Computed values

When CrAsS3 (Pnma) is calculated with r2SCAN+rVV10, the bulk over shear modulus is 1.53, the longitudinal sound speed is 4.27 km/s, the transverse sound speed is 2.52 km/s, the mean sound speed is 2.80 km/s, the Debye temperature is 310 K and the minimum lattice thermal conductivity is 0.72 W/(m K).
We ran DFT (r2SCAN) on monoclinic RbPuO(AsO₄) (C2/c) and found that its electron effective mass is 4.30 electron masses.